First-principles data

CsK3 (P63/mmc), (20-21) surface; r2SCAN+rVV10; electron work function 2.26 eV
CdSnGeAsP (P1); r²SCAN; shear modulus μ 31 GPa; Young modulus 78 GPa
Ti4TcMn (Pmmn); r²SCAN; elongation of the equilibrium morphology 1.03; particle flatness (Wulff model) 1.006; surface energy weighted by Wulff facet area fractions 2.10 J m-2; formation energy of a 5 nm nanoparticle 0.029 eV/atom; ECS sphericity 0.94
WNiO4 (010) surface (P2/c); the study of adsorption in HSE06+D4 (starting from r2SCAN's structures); HSE06-D4 adsorption energy of OH 1.976 eV
AlSr2SbO6 (Fm-3m); HSE; calculated direct gap E_g^dir 4.13 eV; calculated E_g (with SOC) 4.13 eV
La4Te2Cl3 (P-3m1); r2SCAN+rVV10; magnetization M 0.00 Bohr magnetons per atom
V3Ca2O8 (C2/m); r2SCAN (on a learned potential's structures, which DFT didn't relax again where its forces were small, with any size correction from that potential's own relaxations); O vacancy migration barrier along the lowest-energy path 0.36 eV
CaSc17B36 (R-3m); r²SCAN; magnetization M 0.00 Bohr magnetons per atom
TiMg6O8 (Fm-3m); HSE; minimum direct CB1–CB2 splitting near the CBM (HSE06, up to 5 eV) 0.00 eV
Sb4P3O16Se (Cm); HSE; calculated band gap E_g 2.16 eV
Ca8Ta11AsO38 (P2), (100) surface; r²SCAN; specific surface energy 0.99 J m-2
CdCuSm (P-62m); r²SCAN; elongation of the equilibrium morphology 1; particle flatness (Wulff model) 1.047; proportion of the equilibrium particle surface occupied by the dominant facet type 51 %; surface energy weighted by Wulff facet area fractions 1.12 J m-2; ECS sphericity 0.96
AlTa3 (110) surface (Pm-3n); r2SCAN+rVV10; specific surface energy 2.73 J m-2
Hg5I2 (C2/m); r²SCAN; magnetization M 0.00 Bohr magnetons per atom
MnLaSbO6 (P312); r2SCANh; magnetization M 0.00 Bohr magnetons per atom
Ga12BaO19 (P63mc); HSE; calculated band gap E_g 4.12 eV
In6Nb2Cs13As10 (P-1); r2SCAN+rVV10; heat of formation -0.63 eV/atom
L12 Pt3Mn (111) surface (Pm-3m); RPBE; RPBE adsorption energy of H -0.38 eV; RPBE adsorption energy of CH3 0.74 eV; difference in adsorption energy (H minus CH3) calculated with the RPBE functional -1.12 eV
BiAgF4 (P4/mmm); an optimally tuned hybrid (PBE-based); optimally tuned short-range exact-exchange fraction 47.6 %; spatial spread of the Wannier orbital on which the hybrid functional is tuned 1.52 Å²
Ga2CuAsTe2 (Cc); HSE; volume 26.1 Å³ per atom
Cu2Hg3S4 (C2/c); HSE; calculated band gap E_g 0.78 eV
Sr4LaO10B3 (Cm); r²SCAN (remark: without LO-TO splitting); highest optical phonon frequency at Γ 1317 cm^-1
CdAg3F6 (P21/c); r2SCAN+rVV10; maximum atomic magnetic moment μ_max 0.50 μ_B; magnetic polarization J 0.00 T; FM stabilisation energy against the most favourable competing order -3 meV per magnetic atom
PtZrGe (210) surface (Pnma); the study of adsorption in BEEF-vdW (on RPBE's structures); BEEF-vdW error estimate for E_ads(O) 0.22 eV; BEEF-vdW ensemble spread in ΔE_ads(OOH) 0.33 eV; BEEF-vdW ensemble spread of the difference between the O* and OOH* binding energies 0.24 eV